r2SCAN gives Sc6BC (space group P2/m, no. 10) (biaxially strained by -1.6% in the (001) plane) a unit cell dimension a of 5.976 Å, a lattice constant b of 3.201 Å, a cell length c of 8.506 Å, a crystallographic density D_x of 3.019 g/cm3, a mean nearest-neighbour (NN) spacing of 2.509 Å and a shortest B–neighbor distance in the first coordination shell of 2.370 Å.
r2SCAN predicts that IrCu6 (space group R-3m) (-0.5% uniaxial strain along [0001]) has a unit cell dimension a of 4.084 Å, a cell length c of 17.43 Å, a crystallographic density D_x of 11.35 g/cm3, a mean nearest-neighbour (NN) spacing of 2.427 Å, a shortest Ir–neighbor distance in the first coordination shell of 2.507 Å and a distance from iridium to the furthest atom in its first coordination sphere of 2.857 Å.
r2SCAN predicts that post-perovskite Fe2O3 (space group Cmcm, no. 63) has a unit cell dimension a of 2.834 Å, a lattice constant b of 9.401 Å, a cell length c of 7.204 Å, a crystallographic density D_x of 5.527 g/cm3 and a mean nearest-neighbour (NN) spacing of 2.006 Å. Experiment gives Fe2O3 (haematite (α), R-3c) a density of 5.3 g/cm³.
PBEsol predicts that layered LiCrO2 (space group R-3m, no. 166) (+1.6% [0001] uniaxial strain) (remark: not the ground state) has a unit cell dimension a of 2.907 Å, a cell length c of 14.41 Å, a crystallographic density D_x of 4.297 g/cm3, a mean nearest-neighbour (NN) spacing of 2.028 Å, a shortest Li–neighbor distance in the first coordination shell of 2.142 Å and a distance from lithium to the furthest atom in its first coordination sphere of 2.142 Å. Measurements on unstrained LiCrO2 (layered, R-3m) find a = 2.896, c = 14.34 Å.